formula; space group; system; method; remark; electron effective mass m* [m₀]
ThSF2; Pmmn, no. 59; -; mTASK; doubtful; 3.21
C6H6BFO2; P21/c; +2% biaxial strain in the (010) plane, other dimensions held; HSE06+D3; -; 2.92
4H-GeC; P63mc; -; GGA-PBEsol; -; 0.35
C10H12N4O5Te; P1, no. 1; -; rVV10; doubtful; 4.01
defect chalcopyrite HgGa2Se4; I-4, no. 82; +2% uniaxial strain parallel to [001]; r²SCAN; -; 0.14
C4H6N4O3S2; P-1, no. 2; -1% biaxial strain parallel to (100); HSE06+D3(BJ); doubtful; 2.93
ordered Al0.5Ga0.5N; P3m1, no. 156; -1.2% uniaxial strain parallel to [0001]; SCAN; -; 0.24
Cd3Zn2Se3Te2; Cm; -1.5% uniaxial strain along [100]; r²SCAN; -; 0.10